First-principles data

1. Al (aluminium) (Fm-3m), F hopping between interstitial positions, F2 atmosphere at 1 bar, treated as a dilute solid solution with no compound precipitation: r2SCAN+rVV10 + harmonic transition-state theory on rescaled r2SCAN geometries and vibrations (remark: not checked against measurements; beyond the dilute limit, so only a formal value) common logarithm of the permeability coefficient in atoms per metre per second at 100 °C 40.2, common logarithm of the permeability coefficient in atoms per metre per second at 400 °C 30.6, common logarithm of the permeability coefficient in atoms per metre per second at 800 °C 26.1
2. free pair of neutral barium and mercury atoms, b = 0 trajectory on the lowest electronic state found, as a function of relative translational energy: scalar-relativistic Hartree-Fock (remark: not checked against measurements) turning-point distance for a collision energy of 1 eV 2.902 Å, turning-point distance for a collision energy of 3 eV 2.453 Å, turning-point distance for a collision energy of 10 eV 2.012 Å, turning-point distance for a collision energy of 30 eV 1.649 Å, turning-point distance for a collision energy of 100 eV 1.315 Å, turning-point distance for a collision energy of 300 eV 1.052 Å
3. Ge dangling bond back-bonded to three Ge atoms near the GeO2/Ge(001) interface, 1.5 Å into the Ge from interface 2, total charge 0, reaction: Ge• + HF → Ge-F + H: HISS (remark: one path at one site in one model; the released atom ends up bonded, not free; more than one step, with one saddle converged; the reactants have a lower arrangement; not checked against measurements) barrier for the forward reaction 1.21 eV
4. antipolar orthorhombic (Pbca) ZrO2 with Si on 6.25% of the cation sites, clamped to the polar phase's (001) plane at -1% biaxial strain, in its own lowest orientation, one quasi-random Zr30Si2O64 cell: r2SCAN+rVV10 (remark: not checked against measurements) total energy relative to the ferroelectric orthorhombic (Pca2_1) film 16.8 meV per formula unit
5. MgNi3B2 (P6_422), r2SCAN-relaxed structure: PBEsol + Boltzmann transport with a constant mean free path (remark: not checked against measurements) orbital MR (B ⊥ I, Bλ = 100 T nm, three-axis average) 2.8 %, orbital MR (B ⊥ I, Bλ = 1000 T nm, three-axis average) 78 %, orbital Δρ/ρ (B ∥ I, three-axis average, Bℓ = 100 T nm) 1.1 %, orbital Δρ/ρ (B ∥ I, three-axis average, Bℓ = 1000 T nm) 22 %
6. the gas-phase oxidative addition IrH(PF3)3 + H2 → IrH3(PF3)3: PBE0-D3(BJ)//ωB97X-D3(BJ) (remark: the same calculation in ωB97M-V missed its lab check on transition metals' reaction enthalpies) Δ_rH(298 K) -124.1 kJ mol⁻¹
7. amorphous multicomponent oxide with In, Ga and Zn cations in a mole ratio of 1:4:1, O atom (neighbours Ga at 1.92 Å (which has 5 O), Ga at 1.95 Å (3 O), In at 2.19 Å (5 O); 2.67 Å from the defect) at an O vacancy (charge +1; the missing O was bonded to 3 Ga; nearest metals Ga at 1.8 Å, Ga at 2.4 Å, Ga at 2.8 Å, Ga at 2.9 Å and Ga at 3.1 Å): HSE06 on r2SCAN geometries (remark: not checked against measurements; a learned potential made the glass; this form is never the stable one in HSE06) ¹⁷O isotropic hfcc -58.6 MHz, principal ¹⁷O HFCC (smallest in magnitude) -47.8 MHz, intermediate-magnitude ¹⁷O A-tensor principal component -48.2 MHz, oxygen-17 principal hyperfine parameter A of largest magnitude -79.8 MHz
8. gas-phase reaction Al(CH3CH(CH3)O)(CH3)2 → Al(CH3)3 + CH3CHO: r2SCAN+rVV10//PBE0-D3(BJ) (remark: not checked against measurements) Δ_rH(298 K) 182.7 kJ mol⁻¹